First-principles data

1. Na3CeSb2S6 (space group C2/m): r²SCAN magnitude of the Ce spin magnetic moment with spin-orbit coupling 0.99 μ_B, spin contribution to the total magnetic moment with SOC 0.99 μB per formula unit
2. Ga2 Hg1 I8 Rb1 (space group No. 147): r2SCAN+rVV10 magnitude of the Hg spin magnetic moment with spin-orbit coupling 0.31 μ_B
3. AuCu3-type NpPd<sub>3</sub>: r²SCAN magnitude of the Np spin magnetic moment with spin-orbit coupling 3.04 μ_B
4. Co3 F12 Sc1 Tl2 (space group No. 12): r2SCAN+U magnitude of the Co spin magnetic moment with spin-orbit coupling 2.82 μ_B, spin contribution to the total magnetic moment with SOC 3.25 μB per formula unit
5. PbEu2S3 (space group P-3m1): r2SCAN+rVV10 magnitude of the Eu spin magnetic moment with spin-orbit coupling 6.75 μ_B, spin contribution to the total magnetic moment with SOC 13.93 μB per formula unit
6. Ca1 O12 Pu3 Tl4 (space group No. 229): r2SCAN+U magnitude of the Pu spin magnetic moment with spin-orbit coupling 1.81 μ_B, spin contribution to the total magnetic moment with SOC 5.64 μB per formula unit
7. Nb5 Ta2 V1 (space group No. 139): r²SCAN magnitude of the V spin magnetic moment with spin-orbit coupling 1.56 μ_B
8. Co4 Hf2 Sc1 Si4 (space group No. 71): r²SCAN magnitude of the Co spin magnetic moment with spin-orbit coupling 0.49 μ_B, spin contribution to the total magnetic moment with SOC 1.55 μB per formula unit
9. F6 Ni1 Rb2 Tl1 (space group No. 148): r2SCAN+U magnitude of the Ni spin magnetic moment with spin-orbit coupling 1.70 μ_B
10. Fe1 Hf1 Si1 (space group No. 189): r²SCAN magnitude of the Fe spin magnetic moment with spin-orbit coupling 2.05 μ_B
11. Ir1 Ti1 V2 (space group No. 131): r²SCAN magnitude of the Ti spin magnetic moment with spin-orbit coupling 0.26 μ_B
12. K3BiPu2O9 (space group C2): r2SCAN+U magnitude of the Pu spin magnetic moment with spin-orbit coupling 1.74 μ_B
13. Am1 Np1 O6 Ra2 (space group No. 2): r2SCAN+U magnitude of the Np spin magnetic moment with spin-orbit coupling 1.86 μ_B, magnitude of the Am spin magnetic moment with spin-orbit coupling 5.00 μ_B
14. Cl6 K3 U1 (space group No. 14): r2SCAN+U magnitude of the U spin magnetic moment with spin-orbit coupling 2.61 μ_B, spin contribution to the total magnetic moment with SOC 2.90 μB per formula unit
15. Fe4 Hf5 Mn1 (space group No. 123): r²SCAN magnitude of the Mn spin magnetic moment with spin-orbit coupling 2.95 μ_B
16. Cs4 Np1 S12 U3 (space group No. 229): r2SCAN+rVV10 magnitude of the Np spin magnetic moment with spin-orbit coupling 2.73 μ_B, spin contribution to the total magnetic moment with SOC 1.00 μB per formula unit
17. PuCl<sub>4</sub> (plutonium(IV) chloride) (space group No. 13): r2SCAN+rVV10 magnitude of the Pu spin magnetic moment with spin-orbit coupling 3.61 μ_B, spin contribution to the total magnetic moment with SOC 3.84 μB per formula unit
18. Mn3 Pd3 Pt2 (space group No. 65): r²SCAN magnitude of the Mn spin magnetic moment with spin-orbit coupling 4.10 μ_B, spin contribution to the total magnetic moment with SOC 4.19 μB per formula unit
19. Mn3 V2 W1 (space group No. 123): r²SCAN magnitude of the V spin magnetic moment with spin-orbit coupling 1.86 μ_B, magnitude of the W spin magnetic moment with spin-orbit coupling 0.59 μ_B, spin contribution to the total magnetic moment with SOC 2.11 μB per formula unit
20. K3 O7 Pu2 (space group No. 139): r²SCAN magnitude of the Pu spin magnetic moment with spin-orbit coupling 2.20 μ_B
21. MgHgNiF6 (space group P-31c): r2SCAN+U magnitude of the Ni spin magnetic moment with spin-orbit coupling 1.74 μ_B
22. Pa1 Se6 Tl2 U2 (space group No. 12): r2SCAN+rVV10 magnitude of the Pa spin magnetic moment with spin-orbit coupling 0.99 μ_B, magnitude of the U spin magnetic moment with spin-orbit coupling 2.43 μ_B, spin contribution to the total magnetic moment with SOC 6.71 μB per formula unit
23. Co1 Pt6 Zn5 (space group No. 71): r²SCAN magnitude of the Co spin magnetic moment with spin-orbit coupling 2.21 μ_B
24. Sb3 Se8 Tl3 V1 (space group No. 166): r2SCAN+rVV10 magnitude of the V spin magnetic moment with spin-orbit coupling 1.85 μ_B
25. Cl6 Hg1 Ru1 Tl1 (space group No. 5): r2SCAN+rVV10 magnitude of the Ru spin magnetic moment with spin-orbit coupling 0.71 μ_B, spin contribution to the total magnetic moment with SOC 0.99 μB per formula unit
26. Cu2 Na2 S4 U1 (space group No. 12): r²SCAN magnitude of the U spin magnetic moment with spin-orbit coupling 1.78 μ_B
27. Cr1 Hf1 Se4 Tl1 (space group No. 10): r2SCAN+rVV10 magnitude of the Cr spin magnetic moment with spin-orbit coupling 2.92 μ_B
28. Ga1 Sn1 Y4 (space group No. 15): r²SCAN magnitude of the Y spin magnetic moment with spin-orbit coupling 0.20 μ_B, spin contribution to the total magnetic moment with SOC 1.94 μB per formula unit
29. Al3 Co1 Ta2 (space group No. 166): r²SCAN magnitude of the Ta spin magnetic moment with spin-orbit coupling 0.15 μ_B, magnitude of the Co spin magnetic moment with spin-orbit coupling 1.16 μ_B
30. Al1 Ni8 Pt6 (space group No. 2): r²SCAN magnitude of the Ni spin magnetic moment with spin-orbit coupling 0.80 μ_B, magnitude of the Pt spin magnetic moment with spin-orbit coupling 0.29 μ_B, spin contribution to the total magnetic moment with SOC 7.50 μB per formula unit
31. Co1 Hf1 Mn1 Zr1 (space group No. 99): r²SCAN magnitude of the Zr spin magnetic moment with spin-orbit coupling 0.45 μ_B, magnitude of the Mn spin magnetic moment with spin-orbit coupling 3.41 μ_B, magnitude of the Co spin magnetic moment with spin-orbit coupling 1.44 μ_B
32. Cr1 In1 Te2 (space group No. 160): r2SCAN+rVV10 magnitude of the Cr spin magnetic moment with spin-orbit coupling 3.37 μ_B